DFT results

| Formula | Space group | Method | Volume per atom [Å³/atom] |
|---|---|---|---|
| Pb1 S6 Zn5 | C2/m | r2SCAN+rVV10 | 20.8 |